Computed values

Compound  Symmetry  System  Theory  Result
tetragonal CsAuI3 perovskite  I4/mmm  -  HSE06 + spin-orbit coupling  undoped carriers of each sign (600 K) 7.3e+16 per cm³; undoped carriers of each sign (900 K) 1.5e+18 per cm³
Sr5Si2N6  C2/c  -  r²SCAN  isochoric specific heat at 298 K 0.431 J/(g K)
Y2Se3  Fddd  holes  r2SCAN + spin-orbit coupling  Seebeck coefficient at 600 K (doping 1e+18 per cm³) 589 μV/K; Seebeck coefficient at 600 K (doping 1e+19 per cm³) 391 μV/K; Seebeck coefficient at 600 K (doping 1e+20 per cm³) 202 μV/K; Seebeck coefficient at 600 K (doping 1e+21 per cm³) 61 μV/K
MnPO3F·2H2O  P-1  -  r2SCAN+U+rVV10  rms displacement along one axis at 0 K (Mn) 0.047 Å; rms displacement along one axis at 0 K (H) 0.149 Å; rms displacement along one axis at 0 K (P) 0.045 Å; rms displacement along one axis at 0 K (O) 0.067 Å; rms displacement along one axis at 0 K (F) 0.069 Å
ordered Mg0.5Cd0.5Te0.25Se0.75  C2  -  r2SCAN+rVV10  rms displacement at 298 K (Te, a) 0.127 Å; rms displacement at 298 K (Te, b) 0.124 Å; rms displacement at 298 K (Te, c) 0.125 Å; rms displacement at 298 K (Se, a) 0.120 Å; rms displacement at 298 K (Se, b) 0.123 Å; rms displacement at 298 K (Se, c) 0.123 Å
Dy(OH)2Cl  P2_1/m  -  r2SCAN+rVV10  rms displacement at 298 K (Dy, a) 0.079 Å; rms displacement at 298 K (Dy, b) 0.066 Å; rms displacement at 298 K (Dy, c) 0.090 Å; rms displacement at 298 K (O, a) 0.088 Å; rms displacement at 298 K (O, b) 0.089 Å; rms displacement at 298 K (O, c) 0.091 Å
NaCrSi2O6  C2/c  at 600 K  r2SCAN+U  median free path (heat carriers) 15 nm; median speed (heat carriers) 4.0 km/s; median lifetime (heat carriers) 3.1 ps
ordered AgGaTe0.5S1.5  C2  -  r²SCAN  elastic constant (C11) 79.7 GPa; elastic constant (C12) 48.7 GPa; elastic constant (C13) 46.0 GPa; elastic constant (C22) 73.4 GPa; elastic constant (C23) 51.6 GPa; elastic constant (C33) 92.7 GPa
ZrNiAl-type LaPdSn  -  -  r²SCAN  plasma energy 2.1 eV; root mean square Fermi speed 0.41 ×10⁶ m/s; states of both spins at Fermi level 0.24 per eV per atom; electron phonon coupling lambda 0.17; transport electron phonon coupling 0.18; phonon energy below which half of the transport coupling lies 10 meV
InS  R3m  -  HSE  electronic permittivity 9.57; refractive index 3.09; birefringence 0.164; reflectance below the gap 0.262; electronic polarisability 8.55 Å³ per formula unit
Cu2CdSnTe2Se2  Fmm2  -  HSE06 + spin-orbit coupling  undoped carriers of each sign (300 K) 1.1e+15 per cm³; undoped carriers of each sign (600 K) 2.5e+17 per cm³; undoped carriers of each sign (900 K) 2.2e+18 per cm³
La4VOSe6  P63mc  -  r²SCAN  mean on site force constant (La) 116 N/m; mean on site force constant (V) 102 N/m; mean on site force constant (O) 106 N/m; mean on site force constant (Se) 90 N/m